[r2SCAN+rVV10] Zr2InS4 [P2/m, no. 10]: density = 4.01 g/cm³, energy above competing phases = 43 meV/atom, cohesive energy = 5.35 eV/atom, states at Fermi level = 0.35 per eV per atom
[r2SCAN] SnNa [I41/acd, no. 142]: density = 3.96 g/cm³, energy above competing phases = 8 meV/atom, cohesive energy = 2.43 eV/atom
[r2SCAN] Hg12K [Im-3, no. 204]: density = 10.91 g/cm³, energy above competing phases = 25 meV/atom, cohesive energy = 0.57 eV/atom, states at Fermi level = 0.35 per eV per atom
[r2SCAN] Sc8C3OS4 [R-3m]: density = 3.76 g/cm³, energy above competing phases = 19 meV/atom, cohesive energy = 6.21 eV/atom, states at Fermi level = 0.24 per eV per atom